Computed values

## tetragonal tungsten disilicide, neutral boron interstitial defect, periodic cell with 27 atoms
DFT-PBEsol results
average DOS within approximately ±0.4 eV of the Fermi level: 0.224 states/eV per atom

## calcium hydride fluoride (CaHF) (F-43m, No. 216), calcium-site lanthanum, substitution level 1/8
DFT (LDA) results
remark: doubtful: it includes the strain energy of another functional's geometry
energy of substitution: 1.44 eV

## iridium oxide (IrO₂) (Cmmm, No. 65), neutral oxygen vacancy (site 2 of 2), biaxially strained by +1% in the (110) plane, cell of 24 atoms
DFT-PBE results
average DOS within approximately ±0.4 eV of the Fermi level: 0.491 states/eV per atom

## lithium oxide (Li₂O) (Fm-3m, No. 225), (110) surface plane, slab thickness = 14.7 Å
PBE+D3(BJ) results
E_surf: 1.64 J/m2

## Sr2TaTiO6 (Fm-3m)
revPBE results
theoretical E_gap: 0.00 eV

## NbIrSi(001) surface (Pnma, No. 62), slab thickness = 10.9 Å
DFT (LDA) results
average DOS within approximately ±0.2 eV of the Fermi level: 0.711 states/eV per atom

## NiCuAl₂(100) surface (Imm2, No. 44), slab thickness = 6.9 Å
DFT-PBEsol results
average nearest-neighbour interatomic distance: 2.421 angstrom
slab thickness d between the centres of the outermost atoms: 5.619 angstrom
min. internuclear distance: 2.370 angstrom

## MgZnHf₄N₆I₂ (I4/mmm, No. 139)
PET-OMat-S (machine-learned potential) results
shear modulus (VRH average): 57.16 GPa
Hill-averaged Young's modulus: 146.6 GPa
highest Γ-point phonon frequency of the simulation cell: 690.0 1/cm
MgHf₂N₃I–ZnHf₂N₃I mixing energy (P4/mmm endmembers as reference): -1.476 meV atom⁻¹
Poisson's ratio (Voigt–Reuss–Hill average): 0.282
longitudinal wave speed cL in a polycrystal: 4.593 km s⁻¹

## YVS₆ (Pm, No. 6), isolated sheet, 2L
DFT (r2SCAN) results
average DOS within approximately ±0.2 eV of the Fermi level: 0.271 states/eV per atom

## VFePd₃Ni₃ (P-4m2, No. 115)
DFT-PBEsol results
a-axis lattice constant: 3.682 angstrom
lattice parameter c: 7.366 angstrom
crystal density: 10.01 g/cm³
average nearest-neighbour interatomic distance: 2.572 angstrom
mean interatomic distance between iron and its 12 nearest neighbouring atoms: 2.576 angstrom

## hafnium titanate (HfTiO₄) (I4₁/a, No. 88)
MS2 results
remark: doubtful: it includes the strain energy of another functional's geometry
HfO₂–TiO₂ mixing energy (P42/nmc endmembers as reference): -48.42 meV atom⁻¹

## La₂PbS₄ (I-42d, No. 122), lead-site gold, substitution level 1/4
DFT-PBE results
remark: doubtful
energy of substitution: 2.18 eV